Calculated properties

* LaIn2N3 (P-3m1), P3m1 order with 17% unlike pairs: GGA-PBEsol energy per atom referenced to the P3̄m1-ordered phase with 33% unlike pairs 36.05 meV per atom